| compound | space group | case | functional | remark | net magnetic moment [μB/atom] | expt. |
|---|---|---|---|---|---|---|
| vanadium tungsten niobium sulfide (VW2NbS8) | Pmm2, No. 25 | - | GGA-PBE | - | 0.1 | - |
| bismuth iron oxide (BiFeO3) | P4mm, No. 99 | - | GGA-PBE | not the ground state | 1.0 | BiFeO3 (perovskite): saturation moment per atom 0.01 μB (in a saturating field, 5 K, weak ferromagnetism of canted antiferromagnet, epitaxial film, SQUID magnetometry) |
| BiMnTe3 | C2/m | - | DFT-LDA | - | 0.0 | - |
| cobalt nickel oxide (CoNiO2) | P2/m, No. 10 | +2.4% biaxial (100) strain at constant perpendicular cell length | GGA-PBE | - | 0.0 | - |
| SnWMnBaO6 | F-43m, No. 216 | - | GGA-PBEsol | - | 0.5 | - |
| Cu-Co compound CuCo3 | R-3m, No. 166 | - | LDA (VWN) | - | 1.2 | - |
| V2Na2O3S3 | R3, No. 146 | with the lattice vectors of Na2Ta2O3S3 | r²SCAN | doubtful | 0.3 | - |
| vanadium titanium telluride (VTiTe4) | P2/m, No. 10 | - | vdW-DF-cx | - | 0.2 | - |
| FeRu | Pm-3m | - | GGA-PBE | - | 0.0 | - |
| iron platinum antimonide (FePtSb) | P-62m, No. 189 | under 4 GPa | GGA-PBE | - | 0.8 | - |
| spinel Cr2CuSe4 | - | - | DFT-LDA | - | 0.7 | saturation moment per atom 0.706 μB (spinel, 4 K) |
| manganese nickel gold silicide (Mn6Ni8Au8Si7) | Fm-3m, No. 225 | - | GGA-PBE | - | 0.8 | - |
| BiFeSrPbO6 | F-43m, No. 216 | under 4 GPa | optB86b-vdW | - | 0.3 | - |
| strontium vanadium oxide (SrV3O8) | P21/m, No. 11 | - | r²SCAN | - | 0.1 | - |
| cubic CoLaO3 | Pm-3m, No. 221 | under 10 GPa | GGA-PBEsol | doubtful | 0.3 | CoLaO3 (phase not stated): saturation moment per atom 0.14 μB (epitaxial film under tensile strain) |
| La-Co compound La2Co3 | Cmce, No. 64 | - | GGA-PBE | - | 0.4 | - |
| RuCo | P3m1 | +1.6% uniaxial strain along [0001] | WC | - | 0.6 | - |
| γ-Ni | - | - | DFT-LDA | - | 0.6 | saturation moment per atom 0.606 μB (extrapolated to 0 K) |
| NaLi2V6O12 | P-3 | - | PBE+U | - | 0.4 | - |
| Fe-Pt-Ni compound FePtNi4 | P3m1, No. 156 | -0.5% (0001) biaxial strain | GGA-PBEsol | - | 0.9 | - |
| Zn2Ge3Cu3O8 | P4mm, No. 99 | - | rev-vdW-DF2 | - | 0.0 | - |
| L10 NiMn | P4/mmm, No. 123 | under 3 GPa | GGA-PBE | - | 0.0 | - |
| sodium iron aluminum fluoride (Na2FeAlF7) | Imma, No. 74 | - | r²SCAN | - | 0.0 | saturation moment per atom 0.0291 μB (spontaneous moment, extrapolated to 0 K, magnetisation) |
| Mn-Cr-Al compound MnCrAl2 | Fm-3m, No. 225 | - | r2SCAN+rVV10 | - | 1.2 | - |